Relaxed structures from a DFT study of Si substituting for Co at the coincidence interface of B20 CoSi(001) with Ta-terminated WC-type TaN(0001)

They can include metastable forms and reference structures, such as a clean host or a free molecule. Learned potentials proposed many of the starting structures, and made any amorphous part.

A slab (Co79N63Si81Ta84, net moment 1.9 μB), relaxed in r2SCAN with the first 74 atoms held:
307
Lattice="8.7644 0 0 -4.3822 17.5288 0 0 0 33.45" pbc="T T F"
N 7.292 2.448 13.733
N 1.429 2.474 13.706
N 4.379 2.505 13.719
N -0.018 4.941 13.67
N 2.913 4.954 13.697
N 5.825 4.983 13.695
N -1.473 7.415 13.727
N 1.437 7.44 13.696
N 0.001 9.927 13.716
N 5.828 0.007 13.765
N 4.38 7.473 13.751
N 2.921 9.933 13.775
N 5.842 9.959 13.778
N -1.463 12.439 13.833
N 1.44 12.474 13.785
N 0.008 15.025 13.794
N -1.473 17.503 13.765
N 4.363 17.49 13.776
N 4.381 12.469 13.867
N -2.93 14.991 13.857
N 2.909 14.967 13.851
Ta 2.89 1.722 15.095
Ta 7.297 4.138 15.067
Ta 2.886 6.648 15.109
Ta -1.422 9.074 15.103
Ta 0.023 1.628 15.238
Ta 1.437 4.118 15.25
Ta 4.364 4.226 15.189
Ta 0.008 6.552 15.202
Ta 2.894 11.606 15.223
Ta -1.439 14.159 15.224
Ta -0.01 16.723 15.237
Ta 2.881 16.682 15.194
Ta 5.803 1.726 15.277
Ta 5.821 6.644 15.283
Ta 1.441 9.048 15.258
Ta 4.381 9.159 15.267
Ta 0.008 11.543 15.253
Ta 1.414 14.095 15.29
Ta 5.857 11.592 15.386
Ta 4.412 14.145 15.418
Ta -2.922 16.674 15.365
Co 3.571 2.941 17.19
Co 7.95 3.071 17.195
Co 3.635 7.631 17.232
Co -0.873 7.708 17.216
Si 7.155 0.812 17.318
Si 2.756 5.24 17.264
Si 7.116 5.425 17.272
Si 2.671 0.666 17.35
Si 2.774 9.882 17.358
Si -1.777 9.964 17.398
Co 3.743 12.031 17.443
Co -0.918 12.128 17.419
Co -0.904 16.055 17.429
Co 3.705 16.214 17.409
Si 2.769 14.113 17.507
Si 1.381 12.011 17.594
Si -1.949 14.087 17.613
Si 1.373 16.198 17.593
Si 1.377 7.549 17.685
Si 1.378 2.992 17.815
Si 5.741 3.105 17.772
Co 0.522 5.383 17.993
Co 4.878 5.384 18.036
Si 5.742 7.591 17.963
Co 0.504 9.844 18.002
Co 4.888 0.867 18.053
Co 0.491 0.895 18.177
Co 0.541 14.1 18.211
Si -3.023 16.18 18.212
Co 4.858 9.792 18.264
Si 5.747 11.91 18.281
Co 4.791 14.097 18.467
Si 4.373 17.441 4.595
Ta -0.011 1.643 6.494
Ta 2.905 1.6 6.506
Ta 5.838 1.6 6.507
Ta 1.45 4.143 6.505
Ta 4.372 4.104 6.498
Ta 7.292 4.142 6.505
Ta 2.915 6.642 6.502
Ta 5.83 6.642 6.503
Ta -0.01 6.651 6.507
Ta -1.473 9.155 6.526
Ta 1.454 9.154 6.526
Ta 4.373 9.154 6.534
Ta -2.909 16.615 6.536
Ta 2.89 16.615 6.535
Ta -0.009 11.642 6.553
Ta 2.92 11.658 6.559
Ta 5.827 11.658 6.561
Ta -1.459 14.126 6.579
Ta 1.44 14.126 6.576
Ta 4.373 14.155 6.561
Ta -0.01 16.614 6.56
N 4.371 2.443 7.967
N 1.459 2.458 7.985
N 7.283 2.457 7.985
N -0.011 4.969 7.971
N 2.912 4.964 7.969
N 5.831 4.964 7.969
N -1.473 7.477 7.982
N 1.452 7.477 7.981
N 4.373 7.475 7.984
N -0.009 9.978 8.01
N 2.915 9.982 8.012
N 5.832 9.982 8.014
N -1.471 12.473 8.043
N 1.453 12.473 8.04
N 4.374 12.482 8.036
N -0.01 14.964 8.048
N 2.912 14.959 8.049
N -1.462 17.469 8.02
N 1.441 17.47 8.02
N 4.372 17.472 7.99
N -2.93 14.959 8.051
Ta -0.011 1.62 9.4
Ta 2.911 1.62 9.402
Ta 5.832 1.62 9.405
Ta 1.451 4.129 9.388
Ta 4.371 4.128 9.384
Ta 7.292 4.128 9.386
Ta -0.01 6.638 9.391
Ta 2.913 6.637 9.391
Ta 5.831 6.637 9.394
Ta -1.471 9.142 9.416
Ta 1.453 9.142 9.417
Ta 4.373 9.143 9.425
Ta -0.009 11.641 9.449
Ta -2.933 16.643 9.443
Ta -0.01 16.643 9.447
Ta 2.912 16.643 9.438
Ta 2.915 11.644 9.454
Ta 5.833 11.644 9.46
Ta -1.472 14.141 9.472
Ta 1.454 14.141 9.467
Ta 4.374 14.142 9.472
N 7.292 2.449 10.846
N 1.445 2.458 10.845
N 4.374 2.459 10.846
N -0.008 4.961 10.831
N 2.91 4.961 10.832
N 5.828 4.968 10.833
N -1.474 7.462 10.847
N 1.45 7.469 10.845
N 4.375 7.471 10.855
N -0.004 9.969 10.875
N 2.915 9.971 10.886
N 5.831 9.977 10.889
N -1.473 12.472 10.921
N 1.454 12.475 10.912
N 4.378 12.478 10.931
N -2.934 14.977 10.931
N -0.009 14.977 10.919
N 2.916 14.972 10.923
N -1.477 17.476 10.885
N 1.452 17.484 10.885
N 4.374 17.477 10.886
Ta -0.015 1.62 12.306
Ta 2.909 1.628 12.285
Ta 5.83 1.631 12.313
Ta 1.448 4.129 12.283
Ta 4.371 4.136 12.278
Ta 7.288 4.126 12.259
Ta -0.012 6.624 12.28
Ta 2.912 6.63 12.274
Ta 5.829 6.634 12.301
Ta -1.472 9.127 12.298
Ta 1.456 9.13 12.316
Ta 4.377 9.137 12.333
Ta -0.007 11.635 12.346
Ta 2.911 16.649 12.343
Ta -0.01 16.66 12.342
Ta 2.917 11.637 12.357
Ta 5.835 11.64 12.388
Ta -1.468 14.144 12.377
Ta 1.453 14.146 12.372
Ta 4.375 14.142 12.411
Ta -2.934 16.649 12.369
Co 2.655 4.353 19.347
Co 7.028 4.377 19.322
Si 3.555 2.197 19.442
Si 7.912 2.226 19.435
Si 3.534 6.638 19.414
Si -0.827 6.654 19.399
Co -1.705 8.825 19.431
Co 2.612 8.778 19.382
Co 2.622 17.489 19.43
Si -0.801 11.049 19.535
Co -1.683 17.504 19.518
Si 3.516 11.03 19.578
Co 2.608 13.117 19.559
Si -0.811 15.353 19.624
Si 3.49 15.409 19.643
Co -1.706 13.165 19.66
Si 0.515 4.415 20.175
Si 4.902 4.423 20.194
Si 0.51 8.821 20.214
Si 0.514 0.046 20.34
Si 4.909 0.028 20.294
Co 1.413 2.174 20.328
Co 5.786 2.164 20.298
Co 1.399 6.551 20.29
Co 5.794 6.569 20.282
Si 4.907 8.811 20.306
Co 1.398 10.927 20.427
Si 0.521 13.184 20.376
Co 5.794 10.95 20.451
Si 4.899 13.187 20.494
Co -2.973 15.34 20.508
Co 1.393 15.309 20.481
Co 3.604 3.112 21.587
Co 7.96 3.119 21.567
Si 2.711 5.236 21.618
Si 7.092 5.245 21.616
Co -0.78 7.48 21.576
Co 3.582 7.476 21.583
Si 2.721 0.883 21.711
Si 7.083 0.882 21.692
Si -1.648 9.62 21.698
Si 2.71 9.6 21.704
Co -0.77 11.861 21.728
Co 3.56 11.855 21.724
Co -0.773 16.272 21.73
Co 3.569 16.285 21.72
Si -1.66 14.023 21.819
Si 2.705 14.014 21.799
Si 1.339 3.063 22.451
Si 5.727 3.06 22.457
Co 0.467 5.293 22.495
Co 4.85 5.293 22.492
Si 1.347 7.427 22.454
Si 5.728 7.425 22.453
Co 0.466 0.929 22.57
Co 4.862 0.925 22.58
Co 0.47 9.663 22.566
Co 4.851 9.662 22.576
Si 1.344 11.8 22.577
Si 5.728 11.805 22.584
Si -3.052 16.226 22.583
Si 1.337 16.222 22.582
Co 0.477 14.056 22.666
Co 4.844 14.06 22.666
Co 2.649 4.364 23.779
Co 7.031 4.37 23.79
Co -1.73 8.728 23.811
Co 2.646 8.732 23.833
Co 2.665 0.003 23.871
Co 7.052 0.009 23.879
Si 3.554 2.237 23.911
Si 7.928 2.259 23.879
Si -0.836 6.596 23.864
Si 3.54 6.603 23.861
Co -1.733 13.121 23.919
Co 2.641 13.122 23.916
Si -0.837 10.967 23.951
Si 3.54 10.965 23.961
Si -0.848 15.378 23.975
Si 3.547 15.389 23.987
Si 4.892 4.446 24.649
Co 1.405 2.228 24.727
Si 0.521 4.434 24.683
Co 1.408 6.569 24.689
Co 5.787 6.589 24.68
Si 0.531 8.793 24.712
Si 4.912 8.802 24.717
Si 0.541 0.066 24.756
Si 4.927 0.077 24.788
Co 5.795 2.183 24.762
Co 1.403 10.944 24.78
Co 5.794 10.939 24.768
Si 0.519 13.167 24.788
Si 4.904 13.187 24.792
Co 1.418 15.319 24.777
Co -2.978 15.37 24.797
Co 3.569 3.141 25.997
Co 7.929 3.141 26.018
Co -0.832 7.508 25.977
Co 3.547 7.508 25.976
Co -0.779 16.321 26.048
Si 7.142 0.935 26.146
Co -0.845 11.863 26.057
Co 3.546 11.878 26.062
Co 3.516 16.315 26.101
Si 7.063 5.323 26.231
Si 2.761 0.939 26.255
Si 2.663 5.292 26.266
Si -1.708 9.633 26.295
Si 2.677 9.634 26.296
Si -1.721 14.034 26.316
Si 2.655 14.016 26.36
Si 5.72 3.291 26.789
Co 0.482 5.339 26.817
Co 4.855 5.375 26.761
Co 0.544 0.98 26.873
Si 1.342 3.163 26.885
Si 1.316 7.486 26.867
Si 5.693 7.504 26.865
Co 0.485 9.683 26.866
Co 4.871 9.694 26.875
Si 1.309 11.862 26.94
Si 5.682 11.877 26.939
Co 0.447 14.045 26.904
Co 4.862 14.116 26.905
Si 1.308 16.149 26.947
Si -3.038 16.298 26.943
